Simulation summary

cubic SrMg5 [F-43m, no. 216]; DFT-r2SCAN; ΔH_f 0.0 eV/atom
orthorhombic ZnAlAsO [Pca21, no. 29]; SevenNet-l3i5 (machine-learned potential); ΔH_f -0.9 eV/atom
GaAl2P2Sb [P3m1]; PET-MAD-S 1.6 (machine-learned potential); ΔH_f -0.5 eV/atom
trigonal BaLaPd2Ga2 [P-3m1, no. 164]; DFT-PBEsol; ΔH_f -0.7 eV/atom